rVV10 run on HfNbSn2S8 (space group P3m1, No. 156), Bi(Sn) defect (site 2 of 2), substitution level 1/6 finished: density of states within about 0.4 eV of the Fermi energy = 0.270 states/eV per atom